Computed values

With LAK on r2SCAN geometries, we obtain for an O atom (bonded to 1 Ga and 2 Zn; 2.54 Å from the defect) at interstitial H (charge +1; as a hydroxyl; nearest metals Ga at 2.3 Å, In at 2.6 Å, Ga at 2.6 Å, Zn at 2.7 Å and Ga at 2.9 Å) in amorphous InGaZnO4 (a-InGaZnO4) (remark: such values missed their lab check; a learned potential made the glass) a nuclear quadrupole coupling constant C_Q of ¹⁷O of 4.94 MHz.